Relaxed structures from a DFT study of Au on Ti's site in SrTiO3 (I4/mcm)

They can include metastable forms, forms that only their symmetry keeps from distorting, and reference structures, such as a clean host or a free molecule. Many lattices were held, and may come from another functional. Learned potentials proposed many of the starting structures, and made any amorphous part.

A supercell with the defect (1 Au, 78 O, 26 Sr and 25 Ti atoms, charge +1), relaxed in r2SCAN:
130
Lattice="11.0356 -5.5178 0 8.2767 8.2767 3.913 -2.7588 2.759 11.7386" pbc="T T T"
O 8.287 -2.705 1.971
Sr 11.043 -2.744 1.967
O 5.498 -0.062 1.962
O 11.007 -0.056 1.966
Sr 2.779 -0.017 1.984
Sr 8.281 0.012 1.958
Sr 5.53 2.749 1.957
O 2.803 2.828 1.967
O 17.776 1.507 3.815
O 9.582 -4.208 3.908
Ti 8.291 -2.759 3.875
O 12.498 -1.3 3.937
Ti 5.534 0.001 3.908
Ti 11.047 0.005 3.913
O 4.063 1.308 3.899
O 9.57 1.294 3.899
O 15.072 1.286 3.897
O 1.308 1.454 3.851
O 6.818 1.455 3.872
O 12.323 1.47 3.867
Ti 2.743 2.732 3.904
Ti 13.827 2.733 3.908
Ti 8.297 2.759 3.906
O 6.982 4.231 3.943
O 12.496 4.24 3.944
Ti 5.492 5.458 3.91
Ti 11.086 5.48 3.93
O 9.52 6.739 3.887
Au 8.273 8.273 3.919
O 9.727 -1.46 3.987
O 4.201 -1.449 3.968
O 6.967 -1.311 3.953
O 9.75 4.041 3.97
O 15.265 4.044 3.973
O 4.233 4.063 4.001
O 8.238 -2.826 5.894
Sr 11.047 -2.751 5.874
Sr 2.772 -0.005 5.88
O 5.531 0.047 5.876
Sr 8.285 0.011 5.857
Sr 13.79 -0.006 5.878
O 11.065 0.055 5.876
O 2.724 2.705 5.875
Sr 5.525 2.741 5.879
O 8.253 2.71 5.877
Sr 11.046 2.745 5.879
O 13.766 2.71 5.875
Sr 16.546 2.752 5.88
Sr 8.281 5.493 5.888
Sr 13.799 5.516 5.884
O 5.547 5.584 5.876
O 11.055 5.563 5.876
O 8.214 8.178 5.893
Ti 8.289 -2.747 7.764
O 6.823 -1.454 7.81
O 9.585 -1.317 7.754
Ti 5.524 -0.003 7.813
Ti 11.044 0.001 7.825
O 4.197 1.44 7.848
Ti 2.764 2.756 7.817
Ti 8.283 2.758 7.82
Ti 13.799 2.763 7.824
O 1.307 4.068 7.82
O 6.826 4.071 7.811
O 12.345 4.069 7.814
O 4.068 4.201 7.777
O 9.586 4.203 7.791
O 15.104 4.205 7.788
Ti 5.52 5.515 7.817
Ti 11.041 5.52 7.83
O 1.437 1.308 7.882
O 6.956 1.31 7.881
O 12.476 1.31 7.892
O 9.717 1.441 7.854
O 15.236 1.444 7.852
O 6.961 6.829 7.912
O 9.722 6.965 7.859
Ti 8.271 8.263 7.892
O 8.332 -2.669 9.772
O 5.488 -0.051 9.791
O 10.992 -0.068 9.791
Sr 2.762 0.001 9.764
Sr 8.278 0.016 9.764
Sr 0.006 2.764 9.776
O 2.781 2.797 9.793
Sr 5.517 2.769 9.768
O 8.291 2.799 9.793
Sr 11.037 2.771 9.769
O 13.813 2.808 9.794
Sr 2.769 5.522 9.77
O 5.482 5.457 9.791
Sr 8.278 5.502 9.793
O 11.018 5.462 9.79
Sr 13.79 5.52 9.769
Sr 5.511 8.269 9.779
O 8.307 8.338 9.771
Ti 5.475 0.04 11.716
Ti 11.063 0.05 11.732
O 4.049 1.27 11.724
O 9.561 1.279 11.732
O 12.311 1.446 11.669
O 1.28 1.465 11.696
O 6.793 1.473 11.701
Ti 2.738 2.786 11.731
Ti 8.269 2.756 11.735
Ti 13.818 2.779 11.738
Ti 5.519 5.514 11.727
Ti 11.033 5.515 11.732
O 4.047 6.812 11.726
O 9.577 6.822 11.711
O 6.817 6.971 11.682
O 12.344 6.959 11.699
O 7.025 -1.229 11.778
O 4.219 4.043 11.799
O 9.724 4.057 11.797
O 15.233 4.061 11.817
O 1.472 4.223 11.764
O 6.973 4.218 11.768
O 12.477 4.2 11.774
Ti 8.274 8.277 11.776
O 6.959 9.715 11.757
O -1.233 4.004 11.851
O 13.743 2.675 13.701
Sr 11.029 2.762 13.687
Sr 8.283 5.504 13.687
Sr 13.78 5.531 13.666
O 5.533 5.571 13.703
O 11.045 5.576 13.705
O 8.258 8.213 13.695
Sr 5.515 8.26 13.686
